DFT results

3C-carborundum (F-43m), point defect Ga(C) | r2SCAN meta-GGA | nearest-neighbor Ga-Si distance (charge state 0): 2.15 Å | Ga displacement from the ideal lattice site, charge state 0: 0.06 Å | nearest-neighbor Ga-Si distance (charge state -1): 2.14 Å | Ga displacement from the ideal lattice site, charge state -1: 0.00 Å